I-Cu2WS4 (I-42m) by r²SCAN+rVV10 and r²SCAN (remark: signs depend on the cell's orientation) -> piezoelectric stress coefficient (e14) -0.04 C/m², piezoelectric stress coefficient (e36) 0.03 C/m²
BiGa2AlSe6 (C2/c), calculated at 300 K by r²SCAN+rVV10 -> median speed (heat carriers along the best direction) 0.89 km/s, median lifetime (heat carriers along the best direction) 9.2 ps
Ag2HgGeTe2S2 (C2), holes by HSE06 + spin-orbit coupling -> Seebeck coefficient at 900 K (doping 1e+18 per cm³) 378 μV/K, Seebeck coefficient at 900 K (doping 1e+19 per cm³) 482 μV/K, Seebeck coefficient at 900 K (doping 1e+20 per cm³) 300 μV/K, Seebeck coefficient at 900 K (doping 1e+21 per cm³) 140 μV/K
ZnMo2O7 (P21), mobile holes (h⁺) by HSE06 + spin-orbit coupling (remark: The holes are so heavy that they may hop rather than move in bands, which the calculation assumes) -> highest power factor over relaxation time (300 K) 7.4 ×10¹⁰ W/(m K² s), highest power factor over relaxation time (600 K) 6.9 ×10¹⁰ W/(m K² s), highest power factor over relaxation time (900 K) 6.1 ×10¹⁰ W/(m K² s)
Ba3Al2P4 (C2/c), mobile holes (h⁺) by HSE06 + spin-orbit coupling -> Seebeck coefficient at 600 K (doping 1e+18 per cm³) 593 μV/K, Seebeck coefficient at 600 K (doping 1e+19 per cm³) 396 μV/K, Seebeck coefficient at 600 K (doping 1e+20 per cm³) 212 μV/K, Seebeck coefficient at 600 K (doping 1e+21 per cm³) 84 μV/K
NiSc2SnO6 (R3) by r²SCAN+U and HSE06 -> largest longitudinal e 0.38 C/m², largest longitudinal d 2.2 pC/N, largest shear d 4.5 pC/N, size of hydrostatic d 1.4 pC/N, largest longitudinal g 18.3 mV m/N, largest thickness coupling k2 0.4 %
La6WO12 (R-3) by HSE06 hybrid DFT -> electronic permittivity 4.08, refractive index 2.02, birefringence 0.053, reflectance below the gap 0.114, electronic polarisability 36.9 Å³ per formula unit
double perovskite Sr2MgWO6 (I4/m) by r2SCAN meta-GGA -> band edge's slope at 300 K (valence edge at a fixed lattice) 0.30 meV/K, band edge's zero point shift (valence edge at a fixed lattice) 289 meV, band edge's shift at 300 K (valence edge at a fixed lattice) 332 meV
Cu2MgMn3O8 (P4332) by PBEsol+U -> highest polar longitudinal frequency 628 cm-1
Na6Pb3P4S16 (R3m) by r2SCAN meta-GGA -> mean on site force constant (Na) 25 N/m, mean on site force constant (Pb) 64 N/m, mean on site force constant (P) 362 N/m, mean on site force constant (S) 135 N/m
corundum-type In2O3 (R-3c), at 300 K by r2SCAN meta-GGA -> frequency below which heat is carried (50%) 58 cm-1, frequency below which heat is carried (90%) 162 cm-1
In2TeSe2 (C2/m), conduction-band electrons by r²SCAN + spin-orbit coupling (remark: The undoped crystal's own electrons and holes change the coefficient by 10 μV/K or more up to 10¹⁹ per cm³ at 900 K, and the second set's often at heavier doping and lower temperature too. Those values hang on the gap, and on giving electrons and holes the same relaxation time. r2SCAN usually makes a gap too narrow. HSE06 gives these bands a gap of 0.91 eV) -> Seebeck coefficient at 300 K (doping 1e+18 per cm³) -404 μV/K, Seebeck coefficient at 300 K (doping 1e+19 per cm³) -226 μV/K, Seebeck coefficient at 300 K (doping 1e+20 per cm³) -105 μV/K, Seebeck coefficient at 300 K (doping 1e+21 per cm³) -41 μV/K
Ca(AsF6)2 (P-4m2) by r²SCAN+rVV10 -> computed least direct gap 6.40 eV
Sr4CoSbO8 (Cmmm) by r²SCAN+U -> nearest neighbours (Co–O) 1.94 Å, nearest neighbours (Sb–O) 1.96 Å, nearest neighbours (Sr–O) 2.43 Å
GaAlSe3 (Cmc21) by r²SCAN+rVV10 and r²SCAN -> elastic constant (C44) 5.0 GPa, elastic constant (C55) 36.7 GPa, elastic constant (C66) 15.6 GPa
TiP2S6 (Fdd2) by r2SCAN meta-GGA -> percent change of axes for 1 percent of volume (a) 0.79, percent change of axes for 1 percent of volume (b) 0.09, percent change of axes for 1 percent of volume (c) 0.12